rock-salt ThC (Fm-3m) was studied in PBEsol, where its bulk modulus B equals 140 GPa. In the lab, ThC (Fm-3m) shows a bulk modulus of 109 GPa.
Sc4Pt3Sb4 (scandium platinum antimonide) (P-4m2) was studied in r2SCAN, where its magnetic moment per atom equals 0.00 Bohr magnetons per atom.
Ba3YIn2O4 (barium yttrium indium oxide) (P-42m) was studied in r2SCAN, where its surface energy of the most stable facet and termination equals 0.39 J m⁻² and its WF of the most easily formed facet in its most stable termination equals 0.91 eV.
quartz-type BAsO4 (P3121) was studied in r2SCAN, where its shear modulus μ equals 66 GPa and its Young's modulus of elasticity equals 158 GPa.
Within HSE06+D3, BiInF8 (P-1) is found to have a magnetic moment per atom of 0.00 Bohr magnetons per atom.
RbTl3Ca8CoTa10NbO39 (P1) was studied in r2SCAN, where its site magnetic moment (max.) equals 2.77 Bohr magnetons, its magnetisation μ0M equals 0.00 T and its ferromagnetic stabilization energy relative to the lowest competing magnetic order equals -8.5 meV per magnetic atom.
tungsten sulfide selenide (WSeS) (P-3m1) was studied in r2SCAN+rVV10, where its bulk modulus B equals 55 GPa.
Within r2SCAN, the (100) surface of Sc3ThZrCN4 (C2/m) is found to have a work function of 1.55 eV.
Within r2SCAN, Mg3TaN4 (I4/mmm) is found to have a volume per atom of 10.3 Å^3/atom.
Within r2SCAN+rVV10, Bi2MgO4 (bismuth magnesium oxide) (P4_2/mbc) is found to have a volume per atom of 15.8 Å^3/atom.
Within HSE06, RaHfSe3 (radium hafnium selenide) (Pnma) is found to have a calculated energy band gap of 1.26 eV.
Within HSE06, SbB3N3F3 (P2_1) is found to have a calculated minimum direct energy gap of 4.49 eV and a calculated energy gap including spin-orbit interaction of 4.25 eV.